## OsSi (space group Pm-3m), free-standing 0.81 nm diameter [100] nanowire, 12 atoms per repeat, as Os6Si6
RPBE on rescaled r²SCAN geometries results
remark: not checked against measurements
excess energy over the bulk crystal (0 K): 0.853 eV/atom
excess energy per nominal surface area (0 K): 2.14 J/m²

## Al$_3$Cu$_2$ (space group P$\bar{3}$m1), freestanding 2 nm thick membrane with (0001) surface orientation, made, 20 atomic layers, both faces Al-terminated and cut 0.95 Å above the next Cu layer
PBEsol on rescaled r²SCAN geometries results
remark: not checked against measurements; run without spin, though it may be magnetic
excess energy over the bulk crystal (0 K): 0.120 eV/atom
excess energy per nominal surface area (0 K): 1.32 J/m²

## diplatinum silicide (space group I4/mmm), freestanding 1.65 nm thick membrane with (101) surface orientation, made, 15 atomic layers, both faces Pt-terminated and cut 0.82 Å above the next Si layer
RPBE on rescaled r²SCAN geometries results
remark: not checked against measurements
excess energy over the bulk crystal (0 K): 0.127 eV/atom
excess energy per nominal surface area (0 K): 1.05 J/m²